DFT results

Sc2NaS3 in P-3m1 by r2SCAN+rVV10 => contrast of the reflectance between polarisations at 633 nm 7 points
Pd4Mg4LiGeSb3 in R3m by r2SCAN+rVV10 => contrast of the reflectance between polarisations at 633 nm 5 points, redness a* less yellowness b* 70
Zr2Sc3MgN6 in C2/m by r²SCAN => contrast of the reflectance between polarisations at 633 nm 2 points
Hf3GaInN3SeBr in P-3, wavelength: 633, thickness: 10 by r2SCAN+rVV10 => contrast of the reflectance between polarisations at 633 nm 42 points
In2NbS2 in P63/mmc by r²SCAN => contrast of the reflectance between polarisations at 633 nm 28 points
Bi2Na4O in P2/m, wavelength: 633, thickness: 10 by r²SCAN => contrast of the reflectance between polarisations at 633 nm 84 points
3R-TaS2 by r²SCAN => contrast of the reflectance between polarisations at 633 nm 7 points
Sn2PSe in R-3m by r²SCAN => contrast of the reflectance between polarisations at 633 nm 1 points, mean ε2 of the transitions between bands from 800 to 2500 nm 4.0, mean absorption of a small sphere in water from 700 to 1350 nm 5.5 μm² per μm³, mean absorption of a small sphere in water from 400 to 700 nm 8.3 μm² per μm³
Zr3Li2N4 in R-3m by r²SCAN => contrast of the reflectance between polarisations at 633 nm 10 points, redness a* less yellowness b* -39
AlZn4O5 in I-4 by r²SCAN => contrast of the reflectance between polarisations at 633 nm 2 points, mean ε2 of the transitions between bands from 800 to 2500 nm 0.4, mean absorption of a small sphere in water from 700 to 1350 nm 51.0 μm² per μm³, mean absorption of a small sphere in water from 400 to 700 nm 2.4 μm² per μm³
LiSrO in P4/nmm by r²SCAN => contrast of the reflectance between polarisations at 633 nm 20 points, redness a* less yellowness b* 33
Sc3HfN4 in Cmmm, wavelength: 633, thickness: 10 by r²SCAN => contrast of the reflectance between polarisations at 633 nm 0 points
CsBa5Ta4Nb2O18 in Pmmm, wavelength: 633, thickness: 10 by PBEsol => contrast of the reflectance between polarisations at 633 nm 19 points, redness a* less yellowness b* 51
ScCaO2 in Fd-3m by r²SCAN => contrast of the reflectance between polarisations at 633 nm 0 points, mean ε2 of the transitions between bands from 800 to 2500 nm 7.5, mean absorption of a small sphere in water from 700 to 1350 nm 6.5 μm² per μm³, mean absorption of a small sphere in water from 400 to 700 nm 65.8 μm² per μm³
TiScN2 in R-3m by r²SCAN => contrast of the reflectance between polarisations at 633 nm 7 points, mean ε2 of the transitions between bands from 800 to 2500 nm 4.5, mean absorption of a small sphere in water from 700 to 1350 nm 17.7 μm² per μm³, mean absorption of a small sphere in water from 400 to 700 nm 22.6 μm² per μm³
WNaN2 in P6_3/mmc by r²SCAN => contrast of the reflectance between polarisations at 633 nm 12 points